Calculated properties

DFT (r2SCAN) gives a Zn atom (with a share of the trapped electrons; neighbours O at 1.91, 1.94 and 2.07 Å; nearest metal In at 2.66 Å; 1.99 Å from the defect) at an O vacancy with one H 3.5 Å away (charge -1; as H on metal; the missing O was bonded to 1 In and 3 Zn; the metals nearest to the vacant site are In at 1.6 Å, In at 1.8 Å, Zn at 2.0 Å, Zn at 3.6 Å and In at 3.9 Å) in melt-quenched amorphous InGaZnO4 (quench rate 270 K/ps) (remark: not checked against measurements; a learned potential made the glass; metals trap two of the electrons, and in HSE06 such forms are almost never as stable as charge +1; includes a lasting rearrangement of the glass; without the cell's charged background, about 0.2 eV higher per unit of positive charge; with the core hole its sign may differ) an initial-state Zn 1s core-level binding energy shift relative to the Zn average in the defect-free film of 1.14 eV and an initial-state zinc 1s core-electron binding energy minus that of the same atom without the defect of 1.14 eV.

DFT (r2SCAN) predicts that a Zn atom (bonded to 3 O; to 4 O without the defect; 3.99 Å from the defect) at an O vacancy (charge +2; the missing O was bonded to 2 Ga and 1 Zn; nearest metals Ga at 1.7 Å, Ga at 2.0 Å, Zn at 2.3 Å, Ga at 2.6 Å and Ga at 2.7 Å) in Ga-Zn-O in the amorphous phase (Ga:Zn at. ratio 1:1) (remark: not checked against measurements; a learned potential made the glass; without the cell's charged background, about 0.2 eV higher per unit of positive charge; with the core hole its sign may differ) has an initial-state Zn 1s core-level binding energy shift relative to the Zn average in the defect-free film of 0.64 eV and an initial-state zinc 1s core-electron binding energy minus that of the same atom without the defect of 0.46 eV.

DFT (r2SCAN) gives a Zn atom (bonded to 4 O; 3.53 Å from the defect) at an O vacancy holding one H (charge -1; as H on metal; the missing O was bonded to 4 Zn; nearest metals Zn at 1.8 Å, Zn at 1.8 Å, Zn at 2.0 Å, Zn at 2.2 Å and Ga at 3.1 Å) in amorphous Ga-Zn oxide (Ga:Zn = 1:2) (remark: not checked against measurements; a learned potential made the glass; it may ionize in a larger cell; metals trap two of the electrons, and in HSE06 such forms are almost never as stable as charge +1; without the cell's charged background, about 0.2 eV higher per unit of positive charge; with the core hole its sign may differ) an initial-state Zn 1s core-level binding energy shift relative to the Zn average in the defect-free film of -0.26 eV and an initial-state zinc 1s core-electron binding energy minus that of the same atom without the defect of -0.06 eV.

DFT (r2SCAN) predicts that a Zn atom (bonded to 4 O; 3.20 Å from the defect) at interstitial H (charge -1; as H on metal; nearest metals In at 1.8 Å, Zn at 2.5 Å, Zn at 2.6 Å, Zn at 2.7 Å and Zn at 3.2 Å) in In-Zn-O in the amorphous phase (In:Zn at. ratio 1:3) (remark: not checked against measurements; a learned potential made the glass; usually not the lowest form at this charge; without the cell's charged background, about 0.2 eV higher per unit of positive charge; with the core hole its sign may differ) has an initial-state Zn 1s core-level binding energy shift relative to the Zn average in the defect-free film of -0.32 eV and an initial-state zinc 1s core-electron binding energy minus that of the same atom without the defect of 0.00 eV.

DFT (r2SCAN) predicts that a Zn atom (bonded to 4 O; 2.72 Å from the defect) at an O vacancy (charge 0; the missing O was bonded to 2 In, 1 Ga and 1 Zn; nearest metals In at 1.7 Å, Ga at 1.8 Å, In at 2.7 Å, Zn at 2.7 Å and Ga at 3.6 Å) in amorphous indium gallium zinc oxide with an atomic ratio of In:Ga:Zn = 3:1:2 (remark: not checked against measurements; a learned potential made the glass; with the core hole its sign may differ) has an initial-state Zn 1s core-level binding energy shift relative to the Zn average in the defect-free film of 0.23 eV and an initial-state zinc 1s core-electron binding energy minus that of the same atom without the defect of -0.02 eV.

DFT (r2SCAN) gives a Zn atom (with a share of the trapped electrons; neighbours O at 1.98, 2.03 and 2.04 Å; nearest metal Zn at 2.35 Å; 2.24 Å from the defect) at interstitial H (charge -1; as a hydroxyl; nearest metals Zn at 2.2 Å, In at 2.5 Å, Zn at 2.5 Å, Zn at 2.6 Å and Zn at 2.7 Å) in In-Zn-O in the amorphous phase (In:Zn at. ratio 1:2) (remark: not checked against measurements; a learned potential made the glass; it may ionize in a larger cell; metals trap two of the electrons, and in HSE06 such forms are almost never as stable as charge +1; includes a lasting rearrangement of the glass; without the cell's charged background, about 0.2 eV higher per unit of positive charge; with the core hole its sign may differ) an initial-state Zn 1s core-level binding energy shift relative to the Zn average in the defect-free film of 0.41 eV and an initial-state zinc 1s core-electron binding energy minus that of the same atom without the defect of 0.66 eV.

DFT (r2SCAN) gives a Zn atom (bonded to 4 O; 3.93 Å from the defect) at an O vacancy holding one H (charge +1; as H on metal; the missing O was bonded to 2 In, 1 Ga and 1 Zn; nearest metals Ga at 1.7 Å, In at 2.2 Å, In at 2.5 Å, Zn at 2.5 Å and Ga at 3.2 Å) in amorphous indium gallium zinc oxide with an atomic ratio of In:Ga:Zn = 2:1:3 (remark: not checked against measurements; a learned potential made the glass; without the cell's charged background, about 0.2 eV higher per unit of positive charge; with the core hole its sign may differ) an initial-state Zn 1s core-level binding energy shift relative to the Zn average in the defect-free film of -0.17 eV and an initial-state zinc 1s core-electron binding energy minus that of the same atom without the defect of 0.22 eV.

DFT (r2SCAN) gives a Zn atom (bonded to 4 O; 3.42 Å from the defect) at an O vacancy with one H 2.2 Å away (charge -1; as H on metal; the missing O was bonded to 2 In and 2 Ga; the metals nearest to the vacant site are In at 1.5 Å, Zn at 1.7 Å, In at 2.3 Å, Ga at 2.8 Å and Ga at 3.7 Å) in amorphous indium gallium zinc oxide with an atomic ratio of In:Ga:Zn = 4:2:3 (remark: not checked against measurements; a learned potential made the glass; metals trap two of the electrons, and in HSE06 such forms are almost never as stable as charge +1; without the cell's charged background, about 0.2 eV higher per unit of positive charge; with the core hole its sign may differ) an initial-state Zn 1s core-level binding energy shift relative to the Zn average in the defect-free film of 0.16 eV and an initial-state zinc 1s core-electron binding energy minus that of the same atom without the defect of 0.21 eV.

DFT (r2SCAN) gives a Zn atom (bonded to 4 O; 3.77 Å from the defect) at an O vacancy holding one H (charge +1; as H on metal; the missing O was bonded to 1 Ga and 3 Zn; nearest metals Ga at 1.7 Å, Zn at 2.0 Å, Zn at 2.1 Å, Zn at 2.6 Å and Zn at 3.4 Å) in amorphous indium gallium zinc oxide with an atomic ratio of In:Ga:Zn = 1:3:6 (remark: not checked against measurements; a learned potential made the glass; without the cell's charged background, about 0.2 eV higher per unit of positive charge; with the core hole its sign may differ) an initial-state Zn 1s core-level binding energy shift relative to the Zn average in the defect-free film of 0.12 eV and an initial-state zinc 1s core-electron binding energy minus that of the same atom without the defect of 0.10 eV.

DFT (r2SCAN) predicts that a Zn atom (bonded to 4 O; 3.28 Å from the defect) at an O vacancy holding one H (charge +1; as H on metal; the missing O was bonded to 1 Ga and 3 Zn; nearest metals Zn at 1.8 Å, Zn at 1.8 Å, Zn at 2.2 Å, Ga at 2.7 Å and Zn at 3.3 Å) in amorphous indium gallium zinc oxide with an atomic ratio of In:Ga:Zn = 1:1:2 (remark: not checked against measurements; a learned potential made the glass; without the cell's charged background, about 0.2 eV higher per unit of positive charge; with the core hole its sign may differ) has an initial-state Zn 1s core-level binding energy shift relative to the Zn average in the defect-free film of 0.28 eV and an initial-state zinc 1s core-electron binding energy minus that of the same atom without the defect of 0.14 eV.

DFT (r2SCAN) predicts that a Zn atom (with a share of the trapped electrons; neighbours O at 1.94, 2.07 and 2.16 Å; nearest metal Zn at 2.45 Å; 4.13 Å from the defect) at interstitial H (charge -1; as a hydroxyl; nearest metals Zn at 2.5 Å, Zn at 2.6 Å, Zn at 2.7 Å, Zn at 2.8 Å and Zn at 2.9 Å) in amorphous Ga-Zn oxide (Ga:Zn = 1:5) (remark: not checked against measurements; a learned potential made the glass; metals trap two of the electrons, and in HSE06 such forms are almost never as stable as charge +1; includes a lasting rearrangement of the glass; without the cell's charged background, about 0.2 eV higher per unit of positive charge; with the core hole its sign may differ) has an initial-state Zn 1s core-level binding energy shift relative to the Zn average in the defect-free film of 0.76 eV and an initial-state zinc 1s core-electron binding energy minus that of the same atom without the defect of 0.85 eV.

DFT (r2SCAN) gives a Zn atom (bonded to 4 O; 3.20 Å from the defect) at interstitial H (charge -1; as H on metal; nearest metals In at 1.8 Å, Zn at 1.8 Å, Zn at 2.8 Å, Zn at 2.9 Å and Zn at 3.0 Å) in In-Zn-O in the amorphous phase (In:Zn at. ratio 1:5) (remark: not checked against measurements; a learned potential made the glass; usually not the lowest form at this charge; without the cell's charged background, about 0.2 eV higher per unit of positive charge; with the core hole its sign may differ) an initial-state Zn 1s core-level binding energy shift relative to the Zn average in the defect-free film of -0.36 eV and an initial-state zinc 1s core-electron binding energy minus that of the same atom without the defect of -0.05 eV.

DFT (r2SCAN) predicts that a Zn atom (bonded to 4 O; 3.80 Å from the defect) at an O vacancy (charge +2; the missing O was bonded to 3 In; nearest metals In at 2.3 Å, In at 2.5 Å, In at 3.2 Å, In at 3.6 Å and In at 3.7 Å) in amorphous In-Zn oxide (In:Zn = 5:1) (remark: not checked against measurements; a learned potential made the glass; includes a lasting rearrangement of the glass; without the cell's charged background, about 0.2 eV higher per unit of positive charge; with the core hole its sign may differ) has an initial-state Zn 1s core-level binding energy shift relative to the Zn average in the defect-free film of -0.33 eV and an initial-state zinc 1s core-electron binding energy minus that of the same atom without the defect of -0.04 eV.

DFT (r2SCAN) gives a Zn atom (bonded to 4 O; 2.63 Å from the defect) at an O vacancy with one H 3.5 Å away (charge -1; as H on metal; the missing O was bonded to 2 Ga and 1 Zn; the metals nearest to the vacant site are Ga at 1.3 Å, Ga at 1.8 Å, Zn at 2.1 Å, Ga at 3.2 Å and Ga at 3.5 Å) in Ga-Zn-O in the amorphous phase (Ga:Zn at. ratio 2:1) (remark: not checked against measurements; a learned potential made the glass; metals trap two of the electrons; without the cell's charged background, about 0.2 eV higher per unit of positive charge; with the core hole its sign may differ) an initial-state Zn 1s core-level binding energy shift relative to the Zn average in the defect-free film of 0.01 eV and an initial-state zinc 1s core-electron binding energy minus that of the same atom without the defect of -0.02 eV.

DFT (r2SCAN) predicts that a Zn atom (bonded to 4 O; 3.54 Å from the defect) at an O vacancy with one H 2.1 Å away (charge -1; as H on metal; the missing O was bonded to 3 Ga; the metals nearest to the vacant site are Ga at 1.5 Å, Ga at 1.7 Å, Ga at 2.5 Å, Ga at 3.5 Å and Zn at 3.5 Å) in Ga-Zn-O in the amorphous phase (Ga:Zn at. ratio 5:1) (remark: not checked against measurements; a learned potential made the glass; metals trap two of the electrons; without the cell's charged background, about 0.2 eV higher per unit of positive charge; with the core hole its sign may differ) has an initial-state Zn 1s core-level binding energy shift relative to the Zn average in the defect-free film of 0.14 eV and an initial-state zinc 1s core-electron binding energy minus that of the same atom without the defect of -0.25 eV.

DFT (r2SCAN) gives a Zn atom (bonded to 5 O; 3.38 Å from the defect) at an O vacancy (charge +2; the missing O was bonded to 1 In, 2 Ga and 1 Zn; nearest metals In at 2.2 Å, Ga at 2.3 Å, Ga at 2.3 Å, Zn at 2.4 Å and Ga at 3.2 Å) in amorphous In-Ga-Zn oxide (In:Ga:Zn = 1:2:1) (remark: not checked against measurements; a learned potential made the glass; includes a lasting rearrangement of the glass; without the cell's charged background, about 0.2 eV higher per unit of positive charge; with the core hole its sign may differ) an initial-state Zn 1s core-level binding energy shift relative to the Zn average in the defect-free film of -0.23 eV and an initial-state zinc 1s core-electron binding energy minus that of the same atom without the defect of 0.29 eV.

DFT (r2SCAN) predicts that a Zn atom (neighbours O at 1.96, 2.04, 2.04, 2.07 and 2.25 Å; nearest metal Ga at 3.03 Å; 3.2 Å from the defect) at an O vacancy (charge +2; the missing O was bonded to 1 In, 2 Ga and 1 Zn; nearest metals In at 2.4 Å, Ga at 2.5 Å, Zn at 2.7 Å, Ga at 2.8 Å and Zn at 3.2 Å) in amorphous indium gallium zinc oxide with an atomic ratio of In:Ga:Zn = 1:4:1 (remark: not checked against measurements; a learned potential made the glass; includes a lasting rearrangement of the glass; without the cell's charged background, about 0.2 eV higher per unit of positive charge; with the core hole its sign may differ) has an initial-state Zn 1s core-level binding energy shift relative to the Zn average in the defect-free film of -0.32 eV and an initial-state zinc 1s core-electron binding energy minus that of the same atom without the defect of -0.41 eV.

DFT (r2SCAN) gives a Zn atom (bonded to 4 O; 3.43 Å from the defect) at an O vacancy holding two H (charge 0; as two H on metals; the missing O was bonded to 2 In, 1 Ga and 1 Zn; nearest metals Zn at 2.1 Å, Ga at 2.1 Å, In at 2.2 Å, In at 2.3 Å and In at 3.4 Å) in amorphous indium gallium zinc oxide with an atomic ratio of In:Ga:Zn = 5:1:3 (remark: not checked against measurements; a learned potential made the glass; with the core hole its sign may differ) an initial-state Zn 1s core-level binding energy shift relative to the Zn average in the defect-free film of 0.05 eV and an initial-state zinc 1s core-electron binding energy minus that of the same atom without the defect of 0.11 eV.

DFT (r2SCAN) predicts that a Zn atom (bonded to 4 O; 2.44 Å from the defect) at interstitial H (charge +1; as a hydroxyl; nearest metals Zn at 2.4 Å, In at 2.5 Å, Zn at 2.5 Å, In at 2.9 Å and Zn at 3.1 Å) in In-Zn-O in the amorphous phase (In:Zn at. ratio 2:1) (remark: not checked against measurements; a learned potential made the glass; without the cell's charged background, about 0.2 eV higher per unit of positive charge; with the core hole its sign may differ) has an initial-state Zn 1s core-level binding energy shift relative to the Zn average in the defect-free film of -0.42 eV and an initial-state zinc 1s core-electron binding energy minus that of the same atom without the defect of 0.13 eV.

DFT (r2SCAN) gives a Zn atom (bonded to 4 O; 3.93 Å from the defect) at an O vacancy with one H 4.2 Å away (charge -1; as H on metal; the missing O was bonded to 4 Zn; the metals nearest to the vacant site are Zn at 1.5 Å, Zn at 1.7 Å, In at 2.1 Å, Zn at 2.7 Å and Zn at 3.3 Å) in amorphous indium gallium zinc oxide with an atomic ratio of In:Ga:Zn = 1:1:4 (remark: not checked against measurements; a learned potential made the glass; it may ionize in a larger cell; metals trap two of the electrons, and in HSE06 such forms are almost never as stable as charge +1; without the cell's charged background, about 0.2 eV higher per unit of positive charge; with the core hole its sign may differ) an initial-state Zn 1s core-level binding energy shift relative to the Zn average in the defect-free film of 0.03 eV and an initial-state zinc 1s core-electron binding energy minus that of the same atom without the defect of 0.08 eV.

DFT (r2SCAN) gives a Zn atom (bonded to 5 O; 3.69 Å from the defect) at an O vacancy (charge 0; the missing O was bonded to 1 Ga and 3 Zn; nearest metals Zn at 1.2 Å, Ga at 1.9 Å, Zn at 2.3 Å, Zn at 2.6 Å and Zn at 3.6 Å) in amorphous indium gallium zinc oxide with an atomic ratio of In:Ga:Zn = 2:1:2 (remark: not checked against measurements; a learned potential made the glass; with the core hole its sign may differ) an initial-state Zn 1s core-level binding energy shift relative to the Zn average in the defect-free film of -0.54 eV and an initial-state zinc 1s core-electron binding energy minus that of the same atom without the defect of -0.04 eV.

DFT (r2SCAN) gives a Zn atom (bonded to 4 O; 2.58 Å from the defect) at interstitial H (charge -1; as a hydroxyl; nearest metals Zn at 2.6 Å, Zn at 2.7 Å, Ga at 2.7 Å, In at 2.8 Å and Ga at 2.9 Å) in amorphous indium gallium zinc oxide with an atomic ratio of In:Ga:Zn = 1:3:2 (remark: not checked against measurements; a learned potential made the glass; metals trap two of the electrons, and in HSE06 such forms are almost never as stable as charge +1; without the cell's charged background, about 0.2 eV higher per unit of positive charge; with the core hole its sign may differ) an initial-state Zn 1s core-level binding energy shift relative to the Zn average in the defect-free film of 0.07 eV and an initial-state zinc 1s core-electron binding energy minus that of the same atom without the defect of -0.10 eV.

DFT (r2SCAN) gives a Zn atom (bonded to 4 O; 2.39 Å from the defect) at interstitial H (charge -1; as H on metal; nearest metals Zn at 1.6 Å, In at 2.0 Å, Zn at 2.4 Å, Zn at 2.7 Å and Zn at 3.1 Å) in In-Zn-O in the amorphous phase (In:Zn at. ratio 1:1) (remark: not checked against measurements; a learned potential made the glass; usually not the lowest form at this charge; includes a lasting rearrangement of the glass; without the cell's charged background, about 0.2 eV higher per unit of positive charge; with the core hole its sign may differ) an initial-state Zn 1s core-level binding energy shift relative to the Zn average in the defect-free film of 0.01 eV and an initial-state zinc 1s core-electron binding energy minus that of the same atom without the defect of 0.00 eV.

DFT (r2SCAN) predicts that a Zn atom (bonded to 4 O; 3.66 Å from the defect) at interstitial H (charge +1; as a hydroxyl; nearest metals In at 2.6 Å, Ga at 2.7 Å, In at 2.7 Å, In at 3.3 Å and In at 3.4 Å) in amorphous indium gallium zinc oxide with an atomic ratio of In:Ga:Zn = 10:1:1 (remark: not checked against measurements; a learned potential made the glass; includes a lasting rearrangement of the glass; without the cell's charged background, about 0.2 eV higher per unit of positive charge; with the core hole its sign may differ) has an initial-state Zn 1s core-level binding energy shift relative to the Zn average in the defect-free film of -0.18 eV and an initial-state zinc 1s core-electron binding energy minus that of the same atom without the defect of -0.12 eV.